DFT results

gaseous Pt(PF3)2, name: bis(trifluorophosphine)platinum | ωB97M-V without VV10//ωB97X-D3(BJ) (remark: not checked against measurements) | mean static electronic polarizability: 12.8 Å³